Calculated properties

Task: estimate the PBEsol result for P substituting for C in Al2CS (space group P-4m2) (1 in 8) (remark: doubtful).
Answer: substitution energy -0.94 eV

Q: What does HSEsol give for a (111) slab of Ra$_{2}$Sn (space group Fm-3m, cubic) (film thickness 4.9 Å)?
A: The calculated band gap is 0.20 eV.

Task: estimate the LDA result for a neutral molybdenum-site vacancy (site 4 of 4) in ordered MoS$_{0.25}$Se$_{1.5}$Te$_{0.25}$ (space group Pm, monoclinic) (supercell of 24 atoms) (remark: doubtful: the cell, or its vacuum, may be too small for this result).
Answer: calculated gap between filled and empty levels 0.000 eV

Q: What does PBEsol+U give for the (100) surface of VAlO3 (space group P21/m) (9.8 Å film) (remark: not the ground state)?
A: The magnetic moment is 0.40 μB/atom.

Task: estimate the r2SCAN+rVV10 result for ZrPd$_{6}$Zn (space group P4/mmm, tetragonal).
Answer: density of states within about 0.4 eV of the Fermi level 0.577 states/eV per atom

Task: estimate the AM05 result for the (110) surface of Sr2Ru3O8 (space group C2/m) (5.4 Å film) (remark: doubtful).
Answer: work function 3.22 eV

Q: What does HSE06 give for a (100) slab of Y$_{2}$Sb (space group I4/mmm, tetragonal) (film thickness 6.6 Å)?
A: The calculated band gap is 0.00 eV.

Task: estimate the OFR2 result for ordered W$_{0.25}$Mo$_{0.75}$Ru (space group P-6m2, hexagonal).
Answer: density of states within about 0.2 eV of the Fermi level 0.885 states/eV per atom

Task: estimate the PBEsol result for an arsenic substitutional on cadmium in CdCN$_{2}$ (space group R-3m, rhombohedral) (site fraction 1/8) (remark: doubtful).
Answer: net spin moment of the cell 0.208 μB and largest spin moment on one atom 0.048 μB

Q: What does PBEsol give for ordered Ga$_{0.2}$Al$_{0.8}$Sb (space group I-4m2, tetragonal)?
A: The electron effective mass is 0.11 m_e.

Task: estimate the PET-OMAD-S (machine-learned potential) result for the (110) surface of Y3Zn2Ga (space group P4/mmm) (7.5 Å film).
Answer: surface energy 1.06 J/m2

Q: What does r2SCAN give for neutral interstitial palladium in LaYPd$_{5}$Ga$_{2}$ (space group P4/mmm, tetragonal) (supercell of 36 atoms)?
A: The largest shift of a host atom is 0.422 Å.

Task: estimate the LDA result for MnCo2 (space group Fd-3m).
Answer: density of states within about 0.4 eV of the Fermi level 1.498 states/eV per atom, spin polarisation near the Fermi level -11.12 % and largest spin moment on one atom 3.243 μB

Q: What does HSE06 give for a neutral sulfur-site vacancy (next to 4 Cd) in ordered Mg$_{0.25}$Cd$_{0.75}$S$_{0.75}$Se$_{0.25}$ (space group Cm, monoclinic) (supercell of 48 atoms)?
A: The calculated widest gap near the Fermi level is 2.629 eV and the calculated gap between filled and empty levels is 2.629 eV.

Task: estimate the PET-OMat-S (machine-learned potential) result for a selenium substitutional on phosphorus (next to 2 Al and 2 B) in ordered Ga$_{0.5}$Al$_{1.5}$BP$_{3}$ (space group C2, monoclinic) (site fraction 1/18).
Answer: substitution energy 0.40 eV

Q: What does HISS give for a film, in (100) orientation, of Pd$_{4}$Au$_{4}$Bi (slab thickness of about 9 Å, indexed in the ordered cell, Au atoms nearest the surface replaced with Cd)?
A: The work function is 4.41 eV.

Task: estimate the PBEsol result for MgPb$_{4}$Se$_{5}$ (space group C2/m, monoclinic).
Answer: calculated band gap 0.43 eV

Q: What does BEEF-vdW give for a sodium substitutional on aluminum in C54 RuAl$_{2}$ (site fraction 1/32) (remark: doubtful: it includes the strain energy of another functional's geometry)?
A: The substitution energy is 3.77 eV.

Task: estimate the SevenNet-0 (machine-learned potential) result for Ba$_{2}$Cu$_{6}$P$_{3}$ (space group P-62m, hexagonal).
Answer: formation energy -0.48 eV/atom

Task: estimate the HSE06 result for a (11-20) slab of NaScS$_{2}$ (space group R-3m, rhombohedral) (film thickness 5.6 Å).
Answer: electron affinity 2.86 eV

Q: What does PBEsol give for a (010) slab of Ca$_{2}$Rh$_{2}$Sb (space group C2/c, monoclinic) (film thickness 11.3 Å)?
A: The calculated band gap is 0.00 eV.

Task: estimate the SevenNet-l3i5+D3(BJ) (machine-learned potential) result for CdSbI (space group P21/m) (remark: doubtful: it relaxed to a cell whose proportions differ from the given one's by over 8%).
Answer: volume 35.6 Å³/atom

Q: What does HSE06 give for the (11-20) surface of CuO2Br (space group R-3m) (7.9 Å film)?
A: The magnetic moment is 0.32 μB/atom.

Task: estimate the optB88-vdW result for Bi substituting for Mo (site 1 of 3) in Mo3VS3Te5 (space group P1) (1 in 6).
Answer: density of states within about 0.4 eV of the Fermi level 0.501 states/eV per atom